Simulation summary

Formula	Case	Theory	Remark	lg(k_fwd/s⁻¹) at 200 °C	lg(k_fwd/s⁻¹) at 300 °C	lg(k_fwd/s⁻¹) at 400 °C
reaction Rh(acac)(cod)* → Rh(CH3C(O)CHC(CH2)O)(cod)* + H* on Rh(111) precovered with 5.1 O per nm²	1.57 nm² cell, acac: acetylacetonate, cod: 1,5-cyclooctadiene	harmonic transition-state theory on rev-vdW-DF2	this method missed its lab check on clean surfaces' barriers; may be too fast, as any rise to the separated fragments isn't counted	8.0	8.8	9.4